When the W$_\text{Hf}$-S$_\text{O}$ complex in monoclinic hafnium dioxide [P2$_1$/c] (charge 0, spin 1, on the O site with 3 Hf at a mean 2.08 Å, about C1 symmetry, nucleus: W with 6 O at 2.07 to 2.18 Å and 1 S at 2.28 Å, part of the defect and with the most spin) is calculated with PBEsol on HSE06 geometries, the Voronoi spin population of the atom is 1.329 electrons.